Simulation summary

Ta2O5 (Pmm2), -1.5% uniaxial strain along [010] | PET-MAD-S 1.6 (machine-learned potential) | energy relative to the unstrained structure: 2.135 meV per atom | applied uniaxial stress (σ > 0 for tension): -3.809 GPa
Co$_{4}$GeSi$_{3}$ (R3), -0.75% equibiaxial strain in (0001) | PBEsol | energy relative to the unstrained structure: 1.592 meV per atom | mean biaxial stress (tension positive): -3.209 GPa
barium calcium titanium oxide (BaCaTi2O6) (P4/mmm), -1% uniaxial strain parallel to [001] | PBEsol | energy relative to the unstrained structure: 1.095 meV per atom | applied uniaxial stress (σ > 0 for tension): -2.878 GPa
Mo$_{2}$S$_{3}$Se, freestanding sheet, ε$_{biax}$ = +1% in plane | Stillinger-Weber (force field) | energy relative to the unstrained structure: 2.294 meV per atom | mean normal membrane stress (tension positive): 1.234 N/m
MoSTe (R3m), +2.4% equibiaxial strain in (0001) | SevenNet-0+D3(BJ) (machine-learned potential) | energy relative to the unstrained structure: 13.22 meV per atom | mean biaxial stress (tension positive): 4.095 GPa
hcp iridium (P6$_{3}$/mmc), (0001) in-plane biaxial strain of -3%, no out-of-plane cell relaxation | MEAM (force field) | energy relative to the unstrained structure: 83.88 meV per atom | mean biaxial stress (tension positive): -34.59 GPa
Ge$_{3}$SiSn$_{4}$ (P3m1), (0001) in-plane biaxial strain of +3%, no out-of-plane cell relaxation | r2SCAN | energy relative to the unstrained structure: 21.04 meV per atom | mean biaxial stress (tension positive): 3.629 GPa
Ir$_{3}$LaSi$_{2}$ (P6/mmm), (0001) in-plane biaxial strain of -3%, no out-of-plane cell relaxation | PET-MAD-S 1.6 (machine-learned potential) | energy relative to the unstrained structure: 40.44 meV per atom | mean biaxial stress (tension positive): -13.85 GPa
S$_{2}$Se$_{4}$Sn$_{3}$, freestanding sheet, uniaxially strained in-plane by -1%, normal to a shortest lattice vector | PET-OMat-S (machine-learned potential) | energy relative to the unstrained structure: 0.677 meV per atom | uniaxial stress (tension positive): -0.549 N/m
GeMoSi$_{7}$W$_{3}$ (Cm), +2.4% equibiaxial strain in (001) | PET-MAD-S 1.6 (machine-learned potential) | energy relative to the unstrained structure: 21.07 meV per atom | mean biaxial stress (tension positive): 10.02 GPa
O$_{8}$Ti$_{3}$V (P-4m2), under uniaxial strain of +1.5% in the [001] direction | MACE-MPA-0 (machine-learned potential) | energy relative to the unstrained structure: 0.801 meV per atom | applied uniaxial stress (σ > 0 for tension): 1.410 GPa
Cs$_{2}$I$_{6}$PbSn (P4/m), -2% equibiaxial strain in (001) | PET-OMAD-S (machine-learned potential) | energy relative to the unstrained structure: 3.907 meV per atom | mean biaxial stress (tension positive): -0.719 GPa
BiSb$_{3}$Se$_{6}$ (R3m), -3% equibiaxial strain in (0001) | PBE+D3(BJ) | energy relative to the unstrained structure: 14.39 meV per atom | mean biaxial stress (tension positive): -2.950 GPa
HfTiO4 (C2/m), +6.75% shear strain between [010] and [001] | PET-MAD-S 1.6 (machine-learned potential) | energy relative to the unstrained structure: 7.956 meV per atom | σ$_{shear}$: 3.034 GPa
Cd$_{2}$Se$_{3}$TeZn$_{2}$ (Pmm2), shear strain of +1.2% between the [001] and [010] directions | PBE | energy relative to the unstrained structure: 0.317 meV per atom | σ$_{shear}$: 0.303 GPa
KNaNbO$_{6}$Ta (Pmmm), -2.4% equibiaxial strain in (100) | MACE-MPA-0 (machine-learned potential) | energy relative to the unstrained structure: 21.33 meV per atom | mean biaxial stress (tension positive): -11.64 GPa